First-principles data

Rb4AuBr3 in Cmmm | r2SCAN+rVV10 shifted to the HSE06 gap | refractive index n along [100] at λ = 589 nm: 1.80 | refractive index along the b axis at 589 nm: 1.79 | refractive index nc at 589 nm: 1.81
Ca6Ga5Al in Cmmm, orthorhombic | r²SCAN | mean Bader effective charge QB of Ca: 1.30 e | mean Bader effective charge QB of Ga: -1.32 e | mean Bader effective charge QB of Al: -1.15 e
RaSrCo2O6 in Amm2, orthorhombic | r2SCAN+U | volumetric mass density: 6.70 g/cc | formation energy E_f calculated with spin–orbit coupling (SOC): -1.885 eV atom⁻¹
Ni3B7O13I in F-43c | r2SCAN+U | calculated minimum direct band gap: 3.12 eV | calculated band-gap energy (incl. SOC): 2.94 eV
Sc3Ni2Al in P4/mmm, tetragonal | r²SCAN | N_3d(EF) of Sc in states/(eV·Sc atom): 0.55 | N_3d(EF) of Ni in states/(eV·Ni atom): 0.53 | N_3p(EF) of Al in states/(eV·Al atom): 0.35
Hf3ZrO in Cm, monoclinic | r²SCAN | mean Bader effective charge QB of Hf: 0.30 e | mean Bader effective charge QB of Zr: 0.59 e | mean Bader effective charge QB of O: -1.50 e
KCuPuBr6 in C2/c, monoclinic | r2SCAN+U+rVV10 | N_3d(EF) of Cu in states/(eV·Cu atom): 1.23 | N_6d(EF) of Pu in states/(eV·Pu atom): 0.024 | N_5f(EF) of Pu in states/(eV·Pu atom): 2.48 | N_4p(EF) of Br in states/(eV·Br atom): 0.22
Sc2HfSb3 in I4/mmm | r2SCAN+rVV10 | Sb 5p orbital occupancy per atom: 3.9 | centroid of the occupied Sb 5p PDOS (EF = 0): -3.24 eV
BaMnSnF6 in P3, trigonal | r2SCAN+U | magnetization M: 0.00 Bohr magnetons per atom
NbRh8 in I4/mmm, tetragonal | r²SCAN | shortest Rh–Rh distance: 2.68 Å | nearest-neighbour Nb–Rh distance: 2.69 Å
Zr2TiIn3 in Cmmm, orthorhombic | r²SCAN | logarithmic derivative of the magnetic moment with respect to volume: 1.83 | bulk modulus (K): 97.2 GPa
Ba3Ca2Mg7 in R-3m | r²SCAN (remark: metallic, and in good metals electrons carry most of the heat) | ratio of bulk to shear moduli (K/G): 1.98 | longitudinal sound velocity: 3.77 km s⁻¹ | transverse wave speed cT: 2.07 km s⁻¹ | vm: 2.31 km s⁻¹ | Debye characteristic temperature: 209 K | minimum lattice thermal conductivity: 0.41 W/(m K)
MgAlON in Pca21 | r²SCAN | Al 3p orbital occupancy per atom: 0.8 | aluminum 3p band centre (filled states only, valence band top at zero): -3.08 eV | O 2p orbital occupancy per atom: 5.4 | oxygen 2p band centre (filled states only, valence band top at zero): -3.50 eV | N 2p orbital occupancy per atom: 4.7 | nitrogen 2p band centre (filled states only, valence band top at zero): -1.67 eV
CrSeI in Cmcm | r2SCAN+rVV10 shifted to the HSE06 gap | refractive index n along [100] at λ = 589 nm: 3.45 | refractive index along the b axis at 589 nm: 3.09 | refractive index nc at 589 nm: 2.59
Nb3W13 in Amm2, orthorhombic | r²SCAN | mean atoms-in-molecules (AIM) basin volume for Nb: 13.8 Å3 | mean atoms-in-molecules (AIM) basin volume for W: 16.8 Å3
PdAu4Zn in C2/m | r²SCAN | unsigned quadrupole coupling constant (QCC) of Zn: 1.23 MHz | position of the highest-frequency peak in the zinc NQR spectrum: 0.339 MHz
TiWO4 in P2/m, monoclinic | r2SCAN+U | conduction-band effective mass along b: 1.3 mₑ | electron eff. mass (4° off the (100) normal): 3.5 mₑ | effective mass of electrons at an angle of 4° to the crystallographic c axis: 45 mₑ
Cu3O2(PO4) in Cmc21, orthorhombic | r²SCAN | Cu 3d orbital occupancy per atom: 9.1 | copper 3d band centre (filled states only, valence band top at zero): -2.38 eV | P 3p orbital occupancy per atom: 1.1 | phosphorus 3p band centre (filled states only, valence band top at zero): -5.91 eV | O 2p orbital occupancy per atom: 5.1 | oxygen 2p band centre (filled states only, valence band top at zero): -3.72 eV
Y6BiSe5 in C2/m, monoclinic | r2SCAN+rVV10 | nearest-neighbour Y–Se distance: 2.80 Å | nearest-neighbour Y–Bi distance: 3.05 Å
CaSc2PaS6 in R3, rhombohedral | r²SCAN | volume: 23.6 Å³ per atom
Rb2MoOCl5 in I4mm, tetragonal | r2SCAN+U+rVV10 | nearest-neighbour Mo–O distance: 1.68 Å | nearest-neighbour Mo–Cl distance: 2.41 Å | nearest-neighbour Rb–Cl distance: 3.44 Å
Sr2Au4SnSi3 in P-4m2 | r²SCAN | Vzz(Sr): 2.45 ×10²¹ V/m² | EFG asymmetry parameter η at the Sr site: 0.09 | unsigned quadrupole coupling constant (QCC) of Sr: 18.1 MHz | position of the highest-frequency peak in the strontium NQR spectrum: 3.01 MHz | Vzz(Sn): -15.1 ×10²¹ V/m² | EFG asymmetry parameter η at the Sn site: 0.00
Al9Si2O16(BO3) in Cm, monoclinic | r²SCAN | ratio of bulk to shear moduli (K/G): 1.98 | longitudinal sound velocity: 9.63 km s⁻¹ | transverse wave speed cT: 5.29 km s⁻¹ | vm: 5.89 km s⁻¹ | Debye characteristic temperature: 800 K | minimum lattice thermal conductivity: 2.3 W/(m K)
Y6In5Al in Cmmm, orthorhombic | r²SCAN | enthalpy of formation: -0.57 eV atom⁻¹